First-principles data

rhombohedral Bi2TeS in R3m, No. 160; OFR2; near-Fermi-level density of states (DOS, window half-width ≈ 0.2 eV): 0.453 states/eV per atom; average v_F: 6.828 10⁵ m/s